{"formula": "Ga4TeSe2S", "sg": "P3m1", "case": "neutral Ga vacancy (site 3 of 4), 32-atom cell", "xc": "PBE+D3(BJ)", "remark": "doubtful", "total spin moment per cell [μ_B]": 0.333, "maximum spin magnetic moment on a single atom [μ_B]": 0.056}
{"formula": "MnRh2O4", "sg": "I41/amd, #141", "case": "iron atom occupying a manganese lattice site (Fe_Mn), 1 out of 4", "xc": "GGA-PBEsol", "total spin moment per cell [μ_B]": 1.002, "maximum spin magnetic moment on a single atom [μ_B]": 4.159}